First-principles data

We ran one-shot HSE06 on r2SCAN+rVV10 orbitals and geometries on a substrate-free Hf₀.₅Zr₀.₅O₂ film 6 cation layers thick, cut parallel to the (101) plane of the tetragonal P42/nmc crystal (3.6 × 3.6 × 5.2 Å indexing cell, Hf,Zr alternating planes, bare, 1 Be_Hf with 1 V_O per 45 Å² cell, dopants in the sub-surface cation layer) (remark: the same calculation in r2SCAN+rVV10 missed its lab check; the doped film is only metastable; the doped film is only metastable with the dopants in the middle; includes a rearrangement of a face with the dopants in the middle) and found that its segregation energy from the film's middle (negative if favorable) is -1.001 eV per Be.